First-principles data

At the BLYP+U level, tetragonal HfTiN2O (I4mm, #107) shows a calculated direct band gap of 1.819 eV.
At the DSH+SOC level, rhombohedral Cd2HgZnS4 (R3m, #160) (+3% uniaxial strain along [1-100], other dimensions held) shows a calculated direct band gap of 1.842 eV.
According to HSE06 hybrid DFT, trigonal Cd2Be2SeTe3 (P3m1, #156) has a calculated direct band gap of 1.514 eV.
At the GGA-PBEsol level, rhombohedral CdAl4As4Se (R3m, #160) shows a calculated direct band gap of 1.444 eV.
According to HSE06 hybrid DFT, HgZnSeTe (Cc) has a calculated direct band gap of 0.875 eV and a hole conductivity effective mass (directional harmonic mean) of 0.155 m_0.
According to PBE0, rhombohedral Mg5S2SeTe2 (R3m, #160) has a calculated direct band gap of 3.042 eV.
At the GGA-PBEsol level, monoclinic Al2Ga2S5Se (C2, #5) shows a calculated direct band gap of 1.317 eV.
According to r2SCAN+D4, tetragonal LaLuCu2O2Se2 (P4mm, #99) (-2.4% uniaxial strain along [100], other dimensions held) has a calculated direct band gap of 1.588 eV.
At the HLE16 level, cubic LiTiRhPb (F-43m, #216) shows a calculated direct band gap of 1.115 eV.
At the HSE06 hybrid DFT level, tetragonal BeAl2Te4 (I-4, #82) shows a calculated direct band gap of 2.528 eV and a hole conductivity effective mass (directional harmonic mean) of 0.346 m_0.
At the HSE06 hybrid DFT level, CdZn4Se4Te (Imm2) (at 0.5 GPa) shows a calculated direct band gap of 1.657 eV.
At the GGA-PBEsol level, trigonal ScAgSe2 (P3m1, #156) (on the lattice of ScAgS2) shows a calculated direct band gap of 1.243 eV.